Simulation summary

ThTcCl in R-3m by r2SCAN+rVV10 -> ΔH_f -1.17 eV/atom
AlFe₄Sc in F-43m, No. 216 by DFT (r2SCAN) -> ΔH_f -0.14 eV/atom